| Crystal | Symmetry | Theory | Result |
|---|---|---|---|
| Sr2CuAg | Amm2 | r2SCAN | unscreened plasma energy of free electrons 4.38 eV; least unscreened plasma energy over polarisations 3.58 eV; lowest plasmon 5.01 eV; plasmonic quality −ε1/ε2 at 633 nm 0.84; sunlight absorbed by an opaque piece 36 %; daylight through a 10 nm film 45 % |
| CuMg14ZnO16 | Pmmm | r2SCAN+U | energy above hull 18 meV/atom; density 4.03 g/cm³ |
| Sr4CuMn2O9 | P1 | r2SCAN+U | energy of formation -2.51 eV/atom |
| YNi3Si2 | P63/mmc | r2SCAN | interband ε2 (0.5 eV) 65; interband ε2 (0.75 eV) 41; interband ε2 (1 eV) 26; interband ε2 (1.25 eV) 18; interband ε2 (1.5 eV) 14; interband ε2 (2 eV) 11 |
| modified spinel zinc silicate | - | r2SCAN | elastic constant (C44) 80.5 GPa; elastic constant (C55) 89.6 GPa; elastic constant (C66) 51.1 GPa |
| Sc6C2O | Pnnm | r2SCAN | net moment 0.24 μB/atom |
| Co3Mn3Nb2O16 | P1 | HSE06 | calculated least direct gap 2.67 eV |
| NaBaLaBr6 | P-31c | r2SCAN+rVV10 | energy of formation -2.19 eV/atom |
| Mn2Cm2O7 | Fd-3m | r2SCAN+U | absorption of a small sphere in water (400 to 700 nm) 11 μm²/μm³; absorption of a small sphere in water (700 to 1350 nm) 4.9 μm²/μm³ |
| ZnMn3F8 | C222 | r2SCAN+U | magnetisation 0.33 T |
| calcium gallate | Pbcm | r2SCAN | distance to the next valence band 0.00 eV |
| KNaMoO4 | P21/m | r2SCAN | energy above hull 58 meV/atom; cohesive energy 4.91 eV/atom; density 2.95 g/cm³ |
| Sr2Si2Se5 | P21/c | r2SCAN+rVV10 | nearest neighbours (Si–Se) 2.25 Å; nearest neighbours (Sr–Se) 3.07 Å |
| Co2Ir | C2/m | r2SCAN | magnetisation 1.53 T; spin polarisation at Fermi level -53 % |
| Pt3GeBi2 | Cmcm | r2SCAN | unscreened plasma energy of free electrons 4.31 eV; least unscreened plasma energy over polarisations 4.22 eV; lowest plasmon 14.85 eV; plasmonic quality −ε1/ε2 at 633 nm 0.67; sunlight absorbed by an opaque piece 31 %; daylight through a 10 nm film 24 % |
| AuGa | I4/mcm | r2SCAN | absorption of a small sphere in water (400 to 700 nm) 14 μm²/μm³; absorption of a small sphere in water (700 to 1350 nm) 6.1 μm²/μm³ |